When CaPdPb (Pnma) is calculated with DFT-PBE, the net magnetic moment μ is 0.00 μ_B/atom.
We ran r²SCAN+rVV10 on He₂NiO₂ (No. 166) and found that its net magnetic moment μ is 0.00 μ_B/atom.
When NbNiB (Cmcm) is calculated with DFT-PBE, the net magnetic moment μ is 0.00 μ_B/atom.
When BaCa2Bi2 (P-3m1) is calculated with DFT-PBE, the net magnetic moment μ is 0.00 μ_B/atom.
We ran r²SCAN+U on Al2VO4(PO4) (P21212) and found that its net magnetic moment μ is 0.00 μ_B/atom.
When jadeite (NaAlSi₂O₆) (No. 15) is calculated with DFT-r2SCAN, the net magnetic moment μ is 0.00 μ_B/atom.
We ran DFT-PBE on AgGaSeS (No. 9) and found that its net magnetic moment μ is 0.00 μ_B/atom.
We ran DFT-r2SCAN on the radium yttrium indium oxide Ra₂YInO₅ (No. 11) and found that its net magnetic moment μ is 0.00 μ_B/atom.
We ran r²SCAN+rVV10 on the bismuth antimonide Bi₃Sb (No. 160) and found that its net magnetic moment μ is 0.00 μ_B/atom.
When Rb2ZrSe6 (P3) is calculated with r²SCAN+rVV10, the net magnetic moment μ is 0.00 μ_B/atom.
When the chromium oxide Cr₅O₈ (No. 5) is calculated with r²SCAN+U (remark: the magnetic order is undecided), the net magnetic moment μ is 0.00 μ_B/atom.
We ran r²SCAN+rVV10 on the cesium thallium bismuth chloride Cs₂TlBiCl₆ (No. 225) and found that its net magnetic moment μ is 0.00 μ_B/atom.
We ran DFT-PBE on Sc₃TaCo₄ intermetallic (No. 229) and found that its net magnetic moment μ is 0.27 μ_B/atom.
When KAlSiS₄ (No. 89) is calculated with DFT-r2SCAN, the net magnetic moment μ is 0.00 μ_B/atom.
When Ti₃PdPt₂Sn₃ intermetallic (No. 44) is calculated with DFT-r2SCAN, the net magnetic moment μ is 0.00 μ_B/atom.
We ran DFT-r2SCAN on Re6Co16Si7 (Fm-3m) (remark: the magnetic order is undecided) and found that its net magnetic moment μ is 0.57 μ_B/atom.